Computed values

* MnGe2O6 [Pnnm]: hybrid DFT (HSE06) magnetic moment 0.0 μB per atom
* RbTiTaO₅ [No. 62]: HSE06+D3 magnetic moment 0.0 μB per atom